When an N atom (bonded to 2 C and Hf) of intact adsorbed HfCp(NMe2)3 on pristine Cu2O (111) facet (surface coverage 0.81 nm⁻²) is calculated with r²SCAN+rVV10 (remark: another termination may be more stable; the surface is metastable, as it has a lower form; partly dissociated, with a bond stretched by over 18%), the bond length N-C is 1.45 Å, the bond length N-Hf is 2.05 Å and the height above the adsorbate-free surface's top heavy atom is 2.9 Å. We ran optB86b-vdW on r²SCAN geometries on a Pt_N center in VN (space group #187) (remark: not checked against measurements; may not be converged with the cell's size) and found that its solution energy (against bulk Pt and N2) is 9.89 eV. When La at the Mo Σ3 (111) symmetric tilt GB with [1-10] tilt axis (bcc) (0.69 nm² per solute atom) is calculated with DFT (r2SCAN) (remark: this method missed its lab check), the segregation energy from a substitutional site in bulk Mo (negative if bound) (most stable site) is -2.06 eV. When Os on Si's site in RuSi (space group Pm-3m) is calculated with PBEsol on r²SCAN geometries (remark: not checked against measurements; may not be converged with the cell's size), the solution energy (against bulk Os and bulk Si) is 4.26 eV. We ran r²SCAN molecular dynamics on the As PKA in AlAs (space group #216) (PKA coordinated by 4 Al, 144-atom supercell, 0 K, recoil direction [0.17 -1 0.01], 48° from the direction to a bonded neighbor, impact parameter 1.6 Å with the Al atom 4.4 Å ahead) (remark: not checked against measurements; from the kinematics of one head-on collision with a free atom) and found that its minimum H ion energy to give the threshold recoil (for any lasting damage) is 313 eV, its minimum He ion energy to give the threshold recoil (for any lasting damage) is 85.2 eV, its minimum B ion energy to give the threshold recoil (for any lasting damage) is 37.2 eV, its minimum F ion energy to give the threshold recoil (for any lasting damage) is 25.4 eV, its minimum Ar ion energy to give the threshold recoil (for any lasting damage) is 18.1 eV and its minimum As ion energy to give the threshold recoil (for any lasting damage) is 16.4 eV. We ran PBEsol on r²SCAN+rVV10 geometries on a shorted capacitor of polar (Pca21) Hf0.5Zr0.5O2 (001) between Mo(110) electrodes (8 cation planes thick, ordered alloy, bcc Mo strained to fit the film, abrupt single-domain model, polarization counted from cubic fluorite, with Ti in place of the metal of the electrode's first plane at its top interface, polarized toward the top interface) (remark: the same calculation in HSE06 missed its lab check; a band edge is near the Fermi level in r2SCAN+rVV10, so carriers may spill into the film; electrons in the film probably pin an interface's barrier) and found that its electron barrier (interface that the polarization points away from) is 1.23 eV, its electron barrier (interface that the polarization points toward) is 0.26 eV, its hole barrier (interface that the polarization points away from) is 2.78 eV and its hole barrier (interface that the polarization points toward) is 3.75 eV. When AlF* dissociation to Al* and F* on the Rh(100) surface is calculated with rev-vdW-DF2 (remark: this method missed its lab check), the activation barrier from the adsorbed reactant is 2.05 eV and the energy of the transition state relative to the gas-phase reactant is -1.56 eV. When a Fe_i center in β-Si3N4 (neutral charge state, spin moment 2 μB, defect density 1×10²⁰ cm⁻³, within the RTA at 300 K) is calculated with HSE06 (partly with r²SCAN force constants) + T-matrix and Boltzmann transport (remark: the same calculation in r2SCAN missed its lab check; leaves out scattering by the defect's spin or reorientation; may not be converged in the phonon mesh; this method makes the pure crystal's conductivity far too high), the phonon frequency (below which 50% of the heat is carried) is 5.2 THz and the phonon mean free path (below which 50% of the heat is carried) is 180 nm.